Within DFT (r2SCAN), cobalt diffusion by exchange with a vacancy in PtAl₂ (Fm3̄m) (substitutional on the Al site, paired with an Al vacancy, chemical potentials limited by the elemental phases or spontaneous vacancy formation, competing compounds neglected) (remark: this method missed its lab check; diffusion in real samples may be far faster) is found to have an activation energy for diffusion including vacancy formation in the platinum-rich limit of 1.89 eV and an activation energy for diffusion including vacancy formation in the aluminum-rich limit of 3.34 eV.
Manganese diffusion by exchange with a vacancy in Ni₂Si (Pnma) (substitutional on the Ni site, paired with a Ni vacancy, b < a < c setting, chemical potentials limited by the elemental phases or spontaneous vacancy formation, competing compounds neglected) was studied in RPBE on r2SCAN geometries (remark: the same calculation in r2SCAN missed its lab check; diffusion in real samples may be far faster), where its activation energy for diffusion including vacancy formation in the nickel-rich limit equals 2.28 eV and its activation energy for diffusion including vacancy formation in the silicon-rich limit equals 1.51 eV.
W migration by the vacancy mechanism in V2AlC (P63/mmc) (on Al's site, paired with a vacancy of Al) was studied in PBEsol on r2SCAN geometries (remark: the same calculation in r2SCAN missed its lab check; diffusion in real samples may be far faster), where its equilibrium-vacancy diffusion activation energy with μ_Al set to bulk Al equals 4.34 eV.
Within DFT (r2SCAN), gold diffusion by exchange with a vacancy in ScAl (Pm3̄m) (substitutional on the Sc site, paired with a Sc vacancy, chemical potentials limited by the elemental phases or spontaneous vacancy formation, competing compounds neglected) (remark: this method missed its lab check; the whole cell distorts, so it may depend on the cell's size; an upper bound; diffusion in real samples may be far faster) is found to have an activation energy for diffusion including vacancy formation in the scandium-rich limit of 2.36 eV and an activation energy for diffusion including vacancy formation in the aluminum-rich limit of 1.38 eV.
Within RPBE on r2SCAN geometries, yttrium diffusion by exchange with a vacancy in W₂C (P3̄1m) (substitutional on the W site, paired with a W vacancy, chemical potentials limited by the elemental phases or spontaneous vacancy formation, competing compounds neglected) (remark: the same calculation in r2SCAN missed its lab check; diffusion in real samples may be far faster) is found to have an activation energy for diffusion including vacancy formation in the tungsten-rich limit of 4.21 eV and an activation energy for diffusion including vacancy formation in the carbon-rich limit of 4.16 eV.
Tin diffusion by exchange with a vacancy in TiSi₂ (Cmcm) (replacing silicon, paired with a silicon vacancy, axes a < c < b, rich limits from the pure elements or spontaneous vacancy formation, competing compounds not considered) was studied in PBEsol on r2SCAN geometries (remark: the same calculation in r2SCAN missed its lab check; diffusion in real samples may be far faster), where its activation energy for diffusion including vacancy formation in the titanium-rich limit equals 0.54 eV and its activation energy for diffusion including vacancy formation in the silicon-rich limit equals 1.55 eV.
Sn migration by the vacancy mechanism in MoC (P-6m2) (on Mo's site, paired with a vacancy of Mo, rich limits set by the pure elements or spontaneous vacancies, ignoring other compounds) was studied in PBEsol on r2SCAN geometries (remark: the same calculation in r2SCAN missed its lab check; diffusion in real samples may be far faster), where its activation energy for diffusion including vacancy formation in the molybdenum-rich limit equals 9.08 eV and its activation energy for diffusion including vacancy formation in the carbon-rich limit equals 8.63 eV.
Within optB86b-vdW on r2SCAN geometries, Li migration by the vacancy mechanism in AuAl2 (Fm-3m) (on Al's site, paired with a vacancy of Al, rich limits set by the pure elements or spontaneous vacancies, ignoring other compounds) (remark: the same calculation in r2SCAN missed its lab check; diffusion in real samples may be far faster) is found to have an activation energy for diffusion including vacancy formation in the gold-rich limit of 1.98 eV and an activation energy for diffusion including vacancy formation in the aluminum-rich limit of 2.64 eV.
Within DFT (r2SCAN), molybdenum diffusion by exchange with a vacancy in NbAl₃ (I4/mmm) (starting pair Mo_Al–V_Al, lowest pair with Mo at Nb's site, elemental or spontaneous-vacancy rich limits, no competing compounds) (remark: this method missed its lab check; an upper bound; diffusion in real samples may be far faster) is found to have an activation energy for diffusion including vacancy formation in the niobium-rich limit of 2.54 eV and an activation energy for diffusion including vacancy formation in the aluminum-rich limit of 3.18 eV.
Within PBEsol on r2SCAN geometries, gallium diffusion by exchange with a vacancy in MoP (P6̄m2) (substitutional on the P site, paired with a P vacancy, chemical potentials limited by the elemental phases or spontaneous vacancy formation, competing compounds neglected) (remark: the same calculation in r2SCAN missed its lab check; diffusion in real samples may be far faster) is found to have an activation energy for diffusion including vacancy formation in the molybdenum-rich limit of 3.61 eV and an activation energy for diffusion including vacancy formation in the phosphorus-rich limit of 5.13 eV.
Within RPBE on r2SCAN geometries, Os migration by the vacancy mechanism in Mo2C (Pbcn) (on Mo's site, paired with a vacancy of Mo, axes a < c < b, rich limits set by the pure elements or spontaneous vacancies, ignoring other compounds) (remark: the same calculation in r2SCAN missed its lab check; diffusion in real samples may be far faster) is found to have an activation energy for diffusion including vacancy formation in the molybdenum-rich limit of 4.86 eV and an activation energy for diffusion including vacancy formation in the carbon-rich limit of 4.59 eV.
Gold diffusion by exchange with a vacancy in TiB₂ (P6/mmm) (substitutional on the Ti site, paired with a Ti vacancy, chemical potentials limited by the elemental phases or spontaneous vacancy formation, competing compounds neglected) was studied in PBEsol on r2SCAN geometries (remark: the same calculation in r2SCAN missed its lab check; may not be converged with the cell's size; an upper bound; diffusion in real samples may be far faster), where its activation energy for diffusion including vacancy formation in the titanium-rich limit equals 10.47 eV and its activation energy for diffusion including vacancy formation in the boron-rich limit equals 7.08 eV.
Within RPBE on r2SCAN geometries, V migration by the vacancy mechanism in RhAl (Pm-3m) (on Rh's site, paired with a vacancy of Rh, rich limits set by the pure elements or spontaneous vacancies, ignoring other compounds) (remark: the same calculation in r2SCAN missed its lab check; an upper bound; diffusion in real samples may be far faster) is found to have an activation energy for diffusion including vacancy formation in the rhodium-rich limit of 4.74 eV and an activation energy for diffusion including vacancy formation in the aluminum-rich limit of 3.15 eV.
In migration by the vacancy mechanism in TiSi (Pnma) (on Si's site, paired with a vacancy of Si, axes b < c < a, rich limits set by the pure elements or spontaneous vacancies, ignoring other compounds) was studied in RPBE on r2SCAN geometries (remark: the same calculation in r2SCAN missed its lab check; diffusion in real samples may be far faster), where its activation energy for diffusion including vacancy formation in the titanium-rich limit equals 3.85 eV and its activation energy for diffusion including vacancy formation in the silicon-rich limit equals 5.33 eV.
Within optB86b-vdW on r2SCAN geometries, Mg migration by the vacancy mechanism in RuTi (Pm-3m) (on Ti's site, paired with a vacancy of Ti, rich limits set by the pure elements or spontaneous vacancies, ignoring other compounds) (remark: the same calculation in r2SCAN missed its lab check; may not be converged with the cell's size; an upper bound; diffusion in real samples may be far faster) is found to have an activation energy for diffusion including vacancy formation in the ruthenium-rich limit of 4.83 eV and an activation energy for diffusion including vacancy formation in the titanium-rich limit of 6.36 eV.
Bismuth diffusion by exchange with a vacancy in Ta₂C (P3̄m1) (substitutional on the Ta site, paired with a Ta vacancy, chemical potentials limited by the elemental phases or spontaneous vacancy formation, competing compounds neglected) was studied in DFT (r2SCAN) (remark: this method missed its lab check; diffusion in real samples may be far faster), where its activation energy for diffusion including vacancy formation in the tantalum-rich limit equals 8.20 eV and its activation energy for diffusion including vacancy formation in the carbon-rich limit equals 7.10 eV.
Within optB86b-vdW on r2SCAN geometries, copper diffusion by exchange with a vacancy in Pd₂Si (P6̄2m) (substitutional on the Pd site, paired with a Pd vacancy, chemical potentials limited by the elemental phases or spontaneous vacancy formation, competing compounds neglected) (remark: the same calculation in r2SCAN missed its lab check; diffusion in real samples may be far faster) is found to have an activation energy for diffusion including vacancy formation in the palladium-rich limit of 2.47 eV and an activation energy for diffusion including vacancy formation in the silicon-rich limit of 1.46 eV.
Within DFT (r2SCAN), indium diffusion by exchange with a vacancy in MoN (Pnma) (on the Mo site, paired with a V_Mo, axes b < c < a, rich limits from the pure elements or spontaneous vacancy formation, competing phases ignored) (remark: this method missed its lab check; the perfect host can distort, which makes this less sure; a structure wasn't relaxed in its final electronic state; diffusion in real samples may be far faster) is found to have an activation energy for diffusion including vacancy formation in the molybdenum-rich limit of 3.29 eV and an activation energy for diffusion including vacancy formation in the nitrogen-rich limit of 2.27 eV.
Rh migration by the vacancy mechanism in MoSi2 (I4/mmm) (on Mo's site, paired with a vacancy of Mo, rich limits set by the pure elements or spontaneous vacancies, ignoring other compounds) was studied in PBEsol on r2SCAN geometries (remark: the same calculation in r2SCAN missed its lab check; may not be converged with the cell's size; an upper bound; diffusion in real samples may be far faster), where its activation energy for diffusion including vacancy formation in the molybdenum-rich limit equals 9.66 eV and its activation energy for diffusion including vacancy formation in the silicon-rich limit equals 7.86 eV.
Silver diffusion by exchange with a vacancy in RuSi (Pm3̄m) (substitutional on the Si site, paired with a Si vacancy, chemical potentials limited by the elemental phases or spontaneous vacancy formation, competing compounds neglected) was studied in PBEsol on r2SCAN geometries (remark: the same calculation in r2SCAN missed its lab check; may not be converged with the cell's size; diffusion in real samples may be far faster), where its activation energy for diffusion including vacancy formation in the ruthenium-rich limit equals 2.71 eV and its activation energy for diffusion including vacancy formation in the silicon-rich limit equals 3.63 eV.
Within optB86b-vdW on r2SCAN geometries, vanadium diffusion by exchange with a vacancy in IrSi (Pnma) (substitutional on the Ir site, paired with an Ir vacancy, b < a < c setting, chemical potentials limited by the elemental phases or spontaneous vacancy formation, competing compounds neglected) (remark: the same calculation in r2SCAN missed its lab check; an upper bound; diffusion in real samples may be far faster) is found to have an activation energy for diffusion including vacancy formation in the iridium-rich limit of 4.42 eV and an activation energy for diffusion including vacancy formation in the silicon-rich limit of 3.12 eV.
Sn migration by the vacancy mechanism in VN (P-6m2) (on N's site, paired with a vacancy of N, rich limits set by the pure elements or spontaneous vacancies, ignoring other compounds) was studied in PBEsol on r2SCAN geometries (remark: the same calculation in r2SCAN missed its lab check; a structure wasn't relaxed in its final electronic state; an upper bound; diffusion in real samples may be far faster), where its activation energy for diffusion including vacancy formation in the vanadium-rich limit equals 4.07 eV and its activation energy for diffusion including vacancy formation in the nitrogen-rich limit equals 6.83 eV.
Within PBEsol on r2SCAN geometries, In migration by the vacancy mechanism in Zr (P63/mmc) (on Zr's site, paired with a vacancy of Zr) (remark: the same calculation in r2SCAN missed its lab check on differences between solutes) is found to have an activation energy for diffusion including vacancy formation, thermal equilibrium vacancies of 2.94 eV and an E_a for diffusion at constant c_v of 0.76 eV.
Within DFT (r2SCAN), molybdenum diffusion by exchange with a vacancy in Ta₂AlC (P6₃/mmc) (substituting for Al, as a complex with a vacant Al site) (remark: this method missed its lab check; diffusion in real samples may be far faster) is found to have an equilibrium-vacancy diffusion activation energy with μ_Al set to bulk Al of 4.38 eV.
Within RPBE on r2SCAN geometries, platinum diffusion by exchange with a vacancy in Ti₂CN (I4₁/amd) (atomically ordered alloy, impurity substituting for titanium and paired with a vacant titanium site) (remark: the same calculation in r2SCAN missed its lab check; diffusion in real samples may be far faster) is found to have an equilibrium-vacancy diffusion activation energy with μ_Ti set to bulk Ti of 8.14 eV.
Antimony diffusion by exchange with a vacancy in ZrSi₂ (Cmcm) (substitutional on the Si site, bound to V_Si, lattice parameters c < a < b, chemical-potential bounds set by elemental phases or spontaneous vacancies, no competing compounds) was studied in PBEsol on r2SCAN geometries (remark: the same calculation in r2SCAN missed its lab check; diffusion in real samples may be far faster), where its activation energy for diffusion including vacancy formation in the zirconium-rich limit equals 0.75 eV and its activation energy for diffusion including vacancy formation in the silicon-rich limit equals 1.89 eV.
Rhenium diffusion by exchange with a vacancy in RhSi (Pnma) (substitutional on the Rh site, paired with a Rh vacancy, b < a < c setting, chemical potentials limited by the elemental phases or spontaneous vacancy formation, competing compounds neglected) was studied in PBEsol on r2SCAN geometries (remark: the same calculation in r2SCAN missed its lab check; diffusion in real samples may be far faster), where its activation energy for diffusion including vacancy formation in the rhodium-rich limit equals 5.65 eV and its activation energy for diffusion including vacancy formation in the silicon-rich limit equals 3.88 eV.
Within DFT (r2SCAN), bismuth diffusion by exchange with a vacancy in Nb₄N₃ (I4/mmm) (substitutional on the Nb site, paired with a Nb vacancy, chemical potentials limited by the elemental phases or spontaneous vacancy formation, competing compounds neglected) (remark: this method missed its lab check; diffusion in real samples may be far faster) is found to have an activation energy for diffusion including vacancy formation in the niobium-rich limit of 4.79 eV and an activation energy for diffusion including vacancy formation in the nitrogen-rich limit of 3.17 eV.